Q: What does PBE0-D3(BJ) give for gaseous [BH2F]2?
A: The shortest B-H distance (centre to ligand) is 1.192 Å, the longest B-H distance (centre to ligand) is 1.336 Å, the B-F distance (centre to ligand) is 1.337 Å, the intrinsic atomic orbital charge on the central B is 0.20 e, the Bader charge on the central B is 2.05 e and the distance between the two central atoms is 1.788 Å.

Task: estimate the scalar-relativistic r2SCAN result for an isolated pair of neutral Na and Mn atoms (lowest electronic state found, relative to the separate atoms) (remark: not checked against measurements).
Answer: interaction energy (0.45 Å apart) 776.7 eV, interaction energy (0.5 Å apart) 561.9 eV, interaction energy (0.6 Å apart) 318.2 eV, interaction energy (0.7 Å apart) 197.4 eV, interaction energy (0.8 Å apart) 129.1 eV and interaction energy (0.9 Å apart) 84.83 eV

Task: estimate the rev-vdW-DF2 result for the reaction cyclo[C(CH(CH3)2)CHCHC(CH3)(O)CHCH]* → cymene* + O* on Ru(10-11) (cymene: p-cymene) (remark: not checked against measurements).
Answer: reaction energy (each species adsorbed separately) -1.17 eV

Q: What does DFT-r2SCAN give for an O atom (bonded to 1 In, 1 Ga and 1 Zn; 3.40 Å from the defect) at an O vacancy (charge 0; the missing O was bonded to 2 Ga and 1 Zn; nearest metals Zn at 1.6 Å, Ga at 1.8 Å, Ga at 1.8 Å, Zn at 3.2 Å and In at 3.4 Å) in amorphous InGaZnO4 (cooled at 270 K/ps) (remark: not checked against measurements; a learned potential made the glass; with the core hole its sign may differ)?
A: The initial-state O 1s binding-energy shift (relative to its element's mean in the defect-free film) is -0.67 eV and the initial-state O 1s binding-energy shift (relative to the same atom without the defect) is 0.11 eV.

Task: estimate the ωB97M-V/C-PCM//B3LYP-D4 with no outer waters and a literature proton hydration energy result for the ionization equilibrium [Al(C6H6O7)(H2O)3]⁺ ⇌ H⁺ + [Al(C6H5O7)(H2O)3] in aqueous media (ligand, in any protonation state: citrate) (remark: the same calculation in ωB97M-V/SMD missed its lab check).
Answer: pKa at 25 °C -4.2

Task: estimate the ωB97X-D3(BJ) result for gas-phase silyl group transfer between RuOF4 and Si2H6 producing RuO(SiH3)F3 and SiH3F (remark: a species has a lower, rearranged form).
Answer: Ru-Si distance (new bond in the first product) 2.41 Å, Ru-Si Mayer bond order (new bond in the first product) 0.81 and Hirshfeld charge on the Ru in the first product 0.77 e

Task: estimate the ωB97X-D3(BJ) result for the pre-reaction complex of the gas-phase protolysis SiH3N(CH3)2 + HCOOH → SiH3OCHO + HN(CH3)2 (singlet state).
Answer: Si-N distance (bond that the reaction breaks) 1.75 Å, Si-N Mayer bond order (bond that the reaction breaks) 1.00, H-O distance (bond that the reaction breaks) 1.01 Å, H-O Mayer bond order (bond that the reaction breaks) 0.88, Si-O distance (bond that the reaction forms) 3.65 Å and Si-O Mayer bond order (bond that the reaction forms) 0.00

Q: What does LAK on r2SCAN geometries give for an In atom (neighbours O at 2.03, 2.13, 2.22 and 2.24 Å; H at 1.85 Å; nearest metal Ga at 2.85 Å; 1.85 Å from the defect) at an O vacancy holding one H (charge -1; as H on metal; the missing O was bonded to 1 In, 1 Ga and 2 Zn; nearest metals Zn at 2.0 Å, In at 2.1 Å, Zn at 2.3 Å, Ga at 2.4 Å and Zn at 2.9 Å) in amorphous phase of In-Ga-Zn-O with 5:1:6 cation stoichiometry (remark: such values missed their lab check, which had only other elements; a learned potential made the glass; it may ionize in a larger cell; metals trap two of the electrons, and in HSE06 such forms are almost never as stable as charge +1)?
A: The quadrupole coupling C_Q of ¹¹⁵In is 126 MHz and the field-gradient asymmetry η is 0.51.

Q: What does PBE0-D3(BJ)/SMD//B3LYP-D4 with 12 explicit outer waters give for the aqueous complexation reaction [Ge(OH)6]²⁻ + C4H6O6 = [Ge(C4H3O6)(OH)3]²⁻ + 3 H2O (ligand, in any protonation state: L-tartrate) (remark: not checked against measurements, and ωB97M-V/SMD's mean absolute error on binding constants is 1.8 log units)?
A: The log10 of the equilibrium constant at 25 °C is 19.2.

Q: What does HSE06-D3(BJ)//r2SCAN+rVV10 give for MoO2Cl2 adsorbed on a full inhibitor layer of benzotriazole (bound by benzotriazole + OH* → C6H4N3* + H2O; 2.1 per nm²) on amorphous SiO2 with 4.1 OH per nm² (1.45 nm² cell) (remark: not checked against measurements; one patch of a glass that a learned potential made; the slab has a lower form)?
A: The molecular adsorption energy (negative if bound) is -1.20 eV.

Q: What does r2SCAN+rVV10 give for a pristine free-standing h-BN monolayer with one F atom on its surface (at the point of landing)?
A: The distance from the sheet's mid-plane is 1.79 Å, the Bader charge of F is -0.84 e, the magnetic moment in the PAW sphere of F is 0.03 μB, the shortest distance from the guest F to the sheet's B is 1.44 Å, the largest displacement of an atom of the sheet is 0.69 Å and the net spin moment is 1 μB.

Task: estimate the r2SCAN+rVV10 result for wurtzite AlN doped with 8.33% In on the cation sites ((0001) film, +3% biaxial strain, one Al44In4N48 SQS, single-domain) (remark: not checked against measurements).
Answer: elastic constant C11 333 GPa, elastic constant C12 97 GPa, elastic constant C13 103 GPa, elastic constant C33 288 GPa and elastic constant C44 122 GPa